Calculated properties

| compound | space group | case | functional | remark | result |
|---|---|---|---|---|---|
| aluminum carbide Al3C | R-3m | - | r2SCAN meta-GGA | - | length of lattice vector a 3.052 Å; c-axis length 19.84 Å |
| Sc-Zr-Zn compound ScZrZn2 | Cmcm | - | r2SCAN meta-GGA | - | length of lattice vector a 6.677 Å; length of lattice vector b 9.397 Å; c-axis length 4.688 Å; D_calc 6.028 g cm⁻³; average nearest-neighbor distance 2.864 Å; shortest interatomic distance 2.864 Å |
| potassium lithium copper chloride KLiCu2Cl4 | I222 | - | HSE06 hybrid DFT | - | length of lattice vector a 6.475 Å; length of lattice vector b 7.601 Å; c-axis length 8.197 Å |
| Zr-Ir compound Zr5Ir3 | P6_3/mcm | Ti_{Zr} (8-fold site), 1 in 20 | r2SCAN meta-GGA | - | length of lattice vector a 8.029 Å; c-axis length 5.479 Å; ⟨d⟩ from the doped site to its 8 NNs 2.744 Å; change in average atomic volume -0.961 % |
| ordered W0.5Mo0.5Se2 | P-6m2 | Ga_{W}, 1 in 4 | r2SCAN+rVV10 | - | length of lattice vector a 3.363 Å; c-axis length 12.93 Å; ⟨d⟩ from the doped site to its 6 NNs 2.569 Å; change in average atomic volume 2.055 % |
| tantalum tungsten titanium carbide Ta3WTi2C6 | P-1 | - | r2SCAN meta-GGA | - | length of lattice vector a 3.116 Å; length of lattice vector b 5.377 Å; c-axis length 8.238 Å |
| MAX-phase GaNTi2 | - | Au_{Ga}, 1 in 8 | r2SCAN meta-GGA | - | length of lattice vector a 3.004 Å; c-axis length 13.29 Å; ⟨d⟩ from the doped site to its 12 NNs 2.904 Å; change in average atomic volume 0.748 % |
| stannite Cu2ZnGeSe4 | I-42m | Cd substituting for Zn, 1 in 4 | r2SCAN meta-GGA | - | length of lattice vector a 5.629 Å; c-axis length 11.16 Å; ⟨d⟩ from the doped site to its 4 NNs 2.629 Å; change in average atomic volume 1.567 % |
| Co-Pt compound CoPt3 | Pm-3m | Nb_{Co}, 11.1% Nb | DFT (PBEsol) | - | length of lattice vector a 3.846 Å; ⟨d⟩ from the doped site to its 12 NNs 2.735 Å; change in average atomic volume 1.177 % |
| beta-O2Pb | - | C_{O}, 3.12% C | r2SCAN meta-GGA | - | length of lattice vector a 5.006 Å; c-axis length 3.415 Å; ⟨d⟩ from the doped site to its 3 NNs 2.284 Å; change in average atomic volume 1.162 % |
| 6R-Se2Ta | R3m | Zr_{Ta} (site 1 of 2), 1 in 8 | r2SCAN+rVV10 | - | length of lattice vector a 3.501 Å; c-axis length 37.96 Å; ⟨d⟩ from the doped site to its 6 NNs 2.650 Å; change in average atomic volume 1.733 % |
| In3NP2 | I-4m2 | S substituting for P, 1 in 10 | r2SCAN meta-GGA | - | length of lattice vector a 3.965 Å; c-axis length 16.82 Å; ⟨d⟩ from the doped site to its 4 NNs 2.598 Å; change in average atomic volume 0.527 % |
| zinc nickel gallium oxide ZnNiGaO4 | Imma | Hg_{Zn}, 1 in 4 | r2SCAN meta-GGA | - | length of lattice vector a 5.913 Å; length of lattice vector b 5.885 Å; c-axis length 8.367 Å; ⟨d⟩ from the doped site to its 4 NNs 2.154 Å; change in average atomic volume 3.567 % |
| CaAg2GeS4 | I222 | - | r2SCAN meta-GGA | - | length of lattice vector a 6.845 Å; length of lattice vector b 7.150 Å; c-axis length 7.156 Å; D_calc 4.331 g cm⁻³; average nearest-neighbor distance 2.377 Å; shortest interatomic distance 2.221 Å |
| NiWO4 | P2/c | Pd substituting for Ni, 12.5% Pd | HSE06 hybrid DFT | not the ground state | length of lattice vector a 4.639 Å; length of lattice vector b 5.701 Å; c-axis length 4.919 Å; ⟨d⟩ from the doped site to its 6 NNs 2.168 Å; change in average atomic volume 1.335 % |
| potassium sodium indium phosphide K2NaInP2 | C2/c | C_{P}, 1 in 8 | DFT (PBEsol) | - | length of lattice vector a 9.241 Å; length of lattice vector b 14.78 Å; c-axis length 6.530 Å; ⟨d⟩ from the doped site to its 4 NNs 2.468 Å; change in average atomic volume -1.941 % |
| titanium carbide Ti8C5 | R-3m | Cl_{C} (site 2 of 3), 20% Cl | r2SCAN meta-GGA | - | length of lattice vector a 6.294 Å; c-axis length 15.04 Å; ⟨d⟩ from the doped site to its 6 NNs 2.342 Å; change in average atomic volume 7.094 % |
| Sc4InAlN6 | P3m1 | - | r2SCAN meta-GGA | - | length of lattice vector a 3.161 Å; c-axis length 15.36 Å |
| sodium barium ruthenium oxide NaBa3Ru2O9 | P-3m1 | - | r2SCAN meta-GGA | - | length of lattice vector a 5.743 Å; c-axis length 7.103 Å |
| Cr9LiSi17 | C2 | - | r2SCAN meta-GGA | - | length of lattice vector a 13.21 Å; length of lattice vector b 7.597 Å; c-axis length 7.673 Å |
| yttrium palladium silicide Y3Pd2Si3 | P2_1/m | - | r2SCAN meta-GGA | - | length of lattice vector a 4.255 Å; length of lattice vector b 14.19 Å; c-axis length 5.623 Å |
| strontium manganese iron oxide Sr2MnFeO6 | P4/mmm | - | r2SCAN meta-GGA | - | length of lattice vector a 3.812 Å; c-axis length 7.650 Å |
| plumboselite (O5Pb3Se) | Cmc2_1 | Sb_{Se}, 1 in 4 | r2SCAN+rVV10 | - | length of lattice vector a 10.66 Å; length of lattice vector b 10.66 Å; c-axis length 5.719 Å; ⟨d⟩ from the doped site to its 3 NNs 1.904 Å; change in average atomic volume 1.341 % |
| FeSi-type RuSi | P213 | W substituting for Ru, 1 in 16 | r2SCAN meta-GGA | - | length of lattice vector a 4.718 Å; ⟨d⟩ from the doped site to its 13 NNs 2.718 Å; change in average atomic volume 0.621 % |